Simulation summary

Formula; Symmetry; System; Functional; Remark; Result
RhAl; Pm-3m; Fe on Rh's site, rich limits set by the pure elements or spontaneous vacancies, ignoring other compounds; PBEsol on r2SCAN geometries; not checked against measurements; "Fe impurity formation energy in the Rh-rich limit, referenced to bulk Fe 1.22 eV; Fe impurity formation energy in the Al-rich limit, referenced to bulk Fe -0.71 eV"
TaSi2; P6222; Re on Si's site, rich limits set by the pure elements or spontaneous vacancies, ignoring other compounds; PBEsol on r2SCAN geometries; not checked against measurements; "Re impurity formation energy in the Ta-rich limit, referenced to bulk Re 1.59 eV; Re impurity formation energy in the Si-rich limit, referenced to bulk Re 2.46 eV"
GeSe2 in non-crystalline form; -; one H2 molecule, min.-energy site, 1 cell, d(center–nearest atom) = 3.45 Å in pristine glass, min. contact d(H···Se) = 3.25 Å; rev-vdW-DF2 on r2SCAN+rVV10 geometries; "not checked against measurements; a learned potential made the glass"; E(host + dissolved gas) − E(host) − E(free gas) -0.13 eV
SiBCN (amorphous, 8 at% H, model formula Si28B24N54C8H10); -; one Xe atom, min.-energy site, 1 cell, d(center–nearest atom) = 3.09 Å in pristine glass, min. contact d(Xe···H) = 3.10 Å; r2SCAN on r2SCAN+rVV10 geometries; "not checked against measurements; the glass is a bond-switching model"; E(host + dissolved gas) − E(host) − E(free gas) -0.12 eV
amorphous SiOₓ (x = 1.75) containing one interstitial Ni atom; -; charge state -1, E_F at midgap, averaged over the lowest-energy site of each cell; HSE06 on r2SCAN geometries; "not checked against measurements; the glass is a bond-switching model"; formation energy with μ_Ni set to the energy of an isolated Ni atom 0.10 eV
trigonal Nb2N (niobium subnitride); P-31m, trigonal; rhodium interstitial (Rh_i); optB86b-vdW on r2SCAN geometries; "not checked against measurements; a lower, disordered structure isn't counted"; E_sol(Rh) vs. bulk Rh 5.13 eV
tetragonal TiAl3 (titanium trialuminide); I4/mmm, tetragonal; chromium at the aluminum position (Cr_Al), most stable of the symmetry-inequivalent sites; PBEsol on r2SCAN geometries; not checked against measurements; heat of solution of chromium (references: bulk Cr and bulk Al) 1.63 eV
orthorhombic TiSi2 (titanium disilicide); Fddd, orthorhombic; scandium at the silicon position (Sc_Si), chemical potentials bounded by the elemental phases or spontaneous vacancy formation, competing compounds not considered; PBEsol on r2SCAN geometries; not checked against measurements; "Sc impurity formation energy in the Ti-rich limit, referenced to bulk Sc 0.37 eV; Sc impurity formation energy in the Si-rich limit, referenced to bulk Sc 1.38 eV"